When As₈CdZn (P1̄, no. 2) is calculated with revTPSS (remark: doubtful: it includes the strain energy of another functional's geometry), the mixing energy relative to CdAs₄ and ZnAs₄ in the P21/c structure is 2.889 meV/atom.

We ran r²SCAN on a (001) film of Au₂Ca₄Sr (around 8 Å in thickness, indices relative to the ordered structure's axes, outermost Ca exchanged for Y) and found that its work function is 2.65 eV.

When rutile CrO2 (P42/mnm) is calculated with HSE, the calculated energy band gap is 0.00 eV.

When a neutral cadmium-on-tin antisite (CdSn) in Cd₃O₁₂Sn₃W (R3, no. 146) (38-atom simulation cell) is calculated with r²SCAN, the net spin magnetic moment per cell is 2 μ_B and the maximum spin magnetic moment on a single atom is 0.395 μ_B.

When Ba2Rh3IrSn4 (P-4m2) is calculated with HSE, the DOS near E_F (about ±0.4 eV) is 0.475 states/eV per atom.

When a substitutional arsenic impurity at the selenium site (AsSe) (site 6 of 7) in GeSSe₇Sn₃ (P3m1, no. 156) (1 in every 21 substituted) is calculated with rVV10 (remark: doubtful: it relaxed to a cell whose proportions differ from the given one's by over 8%), the calculated HOMO-LUMO gap is 0.000 eV.

When a neutral gold-on-hafnium antisite (AuHf) in Au₈Hf₂Zn (C2/m, no. 12) (33 atoms per supercell, pure elements as reference) is calculated with r2SCAN+SOC (remark: doubtful: it includes the strain energy of another functional's geometry), the formation energy is 2.20 eV.

When a substitutional manganese impurity at the vanadium site (Mn_V) in Nb₃S₆V (P6₃22, no. 182) (1 in every 4 substituted) is calculated with GGA-PBEsol, the DOS near E_F (about ±0.4 eV) is 0.233 states/eV per atom, the spin polarization near E_F is 61.83 %, the net spin magnetic moment per cell is 10.26 μ_B and the maximum spin magnetic moment on a single atom is 3.681 μ_B.

When Cl substituting for S in zinc-blende ZnS (F-43m) (1 in 16) is calculated with r²SCAN, the lattice parameter a is 5.435 Å, the doped-site bond distance d_avg, averaged over the 4 nearest neighbours is 2.570 Å and the relative change in volume per atom is 2.891 %.

We ran GGA-PBEsol on CdHg₄S₂Se₃ (Cm, no. 8) and found that its heat of formation is -0.27 eV atom⁻¹.

When the Pb₃S₂Se (010) surface (P2₁/m, no. 11) (9.0 Å thick film) is calculated with HSE, the E_surf is 0.21 J/m².

When the BaCs₂I₄ (010) surface (C2/m, no. 12) (5.1 Å thick film) is calculated with r2SCAN+D4 (remark: doubtful: it includes the strain energy of another functional's geometry), the E_surf is 0.17 J/m².

When the barium chromate (001) surface (Cmcm, no. 63) (4.0 Å thick film) is calculated with optB88-vdW (remark: doubtful: it includes the strain energy of another functional's geometry), the E_surf is 0.42 J/m².

When the (101) surface of Sr3Ga2O6 (I4/mmm) (11.3 Å film) is calculated with HSE, the calculated energy band gap is 2.99 eV.

When the (110) surface of Bi2Si2O7 (C2/m) (16.7 Å film) is calculated with HSE, the conduction band minimum below the vacuum level is 3.40 eV.

When AlCu₄Ga₃Se₂Te₆ (P1, no. 1) is calculated with MACE-MPA-0 (machine-learned potential), the heat of formation is -0.35 eV atom⁻¹.

We ran HSE on CoRuPt2Ni6Al6 (Imm2) and found that its volume is 12.2 Å^3/atom.

When a neutral Ba interstitial in BaLaTe2 (R3m) (28-atom cell, from the pure elements) is calculated with HSE (remark: doubtful: it includes the strain energy of another functional's geometry), the formation energy is 2.10 eV.

When CrAu12In3 (P4/mmm) is calculated with r²SCAN, the DOS near E_F (about ±0.4 eV) is 0.342 states/eV per atom, the spin polarization near E_F is -1.17 % and the maximum spin magnetic moment on a single atom is 4.025 μ_B.

We ran SG4 on AuSn5P4 (I4/mmm) (remark: doubtful: it includes the strain energy of another functional's geometry) and found that its heat of formation is -0.12 eV atom⁻¹.

When the AgK₂S₄V (010) surface (Fddd, no. 70) (6.4 Å thick film) is calculated with r²SCAN, the conduction band minimum below the vacuum level is 3.42 eV.

When the MoTa₂ (110) surface (I4/mmm, no. 139) (11.3 Å thick film) is calculated with rMS-RPBEl (remark: doubtful: it includes the strain energy of another functional's geometry), the E_surf is 2.65 J/m².

We ran LDA (VWN) on Ba₂O₃SSr₂ (I4/mmm, no. 139) (remark: doubtful) and found that its reciprocal of the direction-averaged inverse hole effective mass is 0.967 m0.

We ran r²SCAN on a substitutional gallium impurity at the aluminum site (GaAl) in AlLa₂Pt (R3m, no. 160) (1 in every 8 substituted) and found that its DOS near E_F (about ±0.4 eV) is 0.717 states/eV per atom.

We ran GGA-PBEsol on a neutral silicon-on-nitrogen antisite (SiN) (site 1 of 2) in Hf₄N₃Si (P6₃/mmc, no. 194) (64-atom simulation cell) and found that its DOS near E_F (about ±0.4 eV) is 0.330 states/eV per atom.

When a neutral indium-on-aluminum antisite (InAl) in AlInLi₂Se₄ (I4̄2m, no. 121) (40-atom simulation cell) is calculated with HSE, the calculated largest gap near E_F is 2.555 eV and the calculated HOMO-LUMO gap is 2.555 eV.

When the (010) surface of SnGeBi2Se5 (Cm) (5.8 Å film) is calculated with rSCAN, the ionization potential (IP) is 4.99 eV.

We ran PET-OMAD-S (machine-learned potential) on Al₄Mo₂Nb₃Ti (P1, no. 1) and found that its heat of formation is -0.21 eV atom⁻¹.

When a substitutional yttrium impurity at the calcium site (YCa) (7-fold site) in calcium digermanide (P3̄m1, no. 164) (1 in every 12 substituted) is calculated with r²SCAN, the DOS near E_F (about ±0.4 eV) is 0.263 states/eV per atom.

When a neutral hafnium vacancy (VHf) in HfSi₆TaZr (P2, no. 3) (36-atom simulation cell) is calculated with GGA-PBEsol, the DOS near E_F (about ±0.4 eV) is 0.343 states/eV per atom.

We ran r²SCAN on a substitutional bismuth impurity at the rhodium site (BiRh) in BaO₅RhSr₂ (Immm, no. 71) (1 in every 4 substituted) and found that its DOS near E_F (about ±0.4 eV) is 0.301 states/eV per atom, its spin polarization near E_F is -42.94 %, its net spin magnetic moment per cell is 2 μ_B and its maximum spin magnetic moment on a single atom is 0.455 μ_B.

When TaNb2Mo3 (Cmm2) is calculated with SevenNet-l3i5 (machine-learned potential), the volume is 17.0 Å^3/atom.